Computed values

tetragonal Ba3 O7 Zr2 (space group #139)
functional: r²SCANh
calculated band gap E$_g$: 4.57 eV

Mg4CdTe5 (space group P3m1)
functional: r²SCAN+rVV10
calculated band gap E$_g$: 2.13 eV